compound  space group  case  method  remark  result
hexagonal yttrium orthoaluminate  -  -  r2SCAN  -  hole conductivity effective mass (directional harmonic mean) 1.204 m_0
orthorhombic Co3NiSi8  Cmmm, no. 65  -1.6% isotropic strain within the (010) plane  PBE  -  atomic volume 12.7 Å3/atom
VWS4  -  2D sheet, in the WMoS4 lattice  LDA  -  workfunction 6.19 eV
GeSi13  R3m  +3.6% biaxial strain in the (0001) plane, other dimensions held  PBEsol  -  energy difference ΔE with respect to the unstrained lattice 35.01 meV per atom; direction-averaged in-plane stress σip (positive for tension) 7.143 GPa
rhombohedral Fe2BiAlO6  R3, no. 146  +1.5% [0001] uniaxial strain  MACE-MPA-0 (machine-learned potential)  -  energy difference ΔE with respect to the unstrained lattice 1.375 meV per atom; uniaxial normal stress (compression negative) 2.505 GPa
orthorhombic NiPdRhFe  Pmmm, no. 47  -  PBEsol  without LO-TO splitting  ω_max(Γ) 247 cm-1
cesium-I  -  -  r²SCAN+SOC  -  mean density of states in a window of roughly ±0.2 eV centred on EF 1.183 states/eV per atom; average vF 6.147 10⁵ m/s
Chevrel-phase CoMo6Se8  -  -  PBE  -  formation energy from the elements -0.39 eV/atom
cubic ordered Mg0.75Zn0.25Se  P-43m, no. 215  -  PBEsol  -  hole conductivity effective mass (directional harmonic mean) 0.415 m_0; G_VRH 17.23 GPa; Hill Young's modulus EH 46.47 GPa; elastic tensor component C11 64.74 GPa; elastic tensor component C12 44.48 GPa
trigonal PbCa2Br6  P-3m1, no. 164  -  HSE06  -  calculated direct band gap 4.376 eV
InGaAlP3  P3m1  -  RPBE  -  effective mass of electrons 0.11 m_0
tetragonal InPdLaO4  I4mm, no. 107  -  PBE  -  length of lattice vector a 3.996 Å; c-axis length 12.14 Å; ρ 7.264 g/cm^3; ⟨dNN⟩ 2.170 Å; shortest In nearest-neighbour distance 2.245 Å; maximum first-shell bond length around indium 2.245 Å